First-principles data

- intermetallic VFe<sub>6</sub>Al (P4/mmm): r²SCAN magnetisation μ<sub>0M</sub> 1.55 T, DOS spin polarization at E<sub>F</sub> -31 %